Simulation summary

[r²SCAN] a-In-Ga-O (cation ratio In:Ga = 1:5), Ga atom (bonded to 5 O; 3.71 Å from the defect) at interstitial H (charge -1; as a hydroxyl; nearest metals Ga at 2.3 Å, Ga at 2.8 Å, Ga at 2.8 Å, Ga at 2.8 Å and Ga at 3.2 Å) (remark: such values missed their lab check; a learned potential made the glass; the structure isn't a minimum in HSE06; metals trap two of the electrons, and in HSE06 such forms are almost never as stable as charge +1; the sign means little, as η is near 1): quadrupole coupling C_Q of ⁷¹Ga = 10.5 MHz, field-gradient asymmetry η = 0.90
[r²SCAN] non-crystalline Ga₂O₃, Ga atom (bonded to 4 O at 1.83 to 1.96 Å), defect-free, quenched sample 5 (remark: such values missed their lab check; a learned potential made the glass): quadrupole coupling C_Q of ⁷¹Ga = 22.4 MHz, field-gradient asymmetry η = 0.20